YScIn2N4 [R3m], -1% uniaxial strain along [0001] by PBEsol → calculated smallest direct gap 1.433 eV